Calculated properties

| Crystal | Space group | Theory | Result |
|---|---|---|---|
| ZnTe5 | Pmna | PET-OMAD-S (machine-learned potential) | lowest optical phonon at the zone centre (negative if imaginary) -34.69 cm⁻¹ |
| W4FeNiP6 | C2/m | DFT (PBE) | lattice constant a 12.56 Å; lattice constant b 3.275 Å; lattice constant c 8.433 Å; β of the conventional cell 103.3 ° |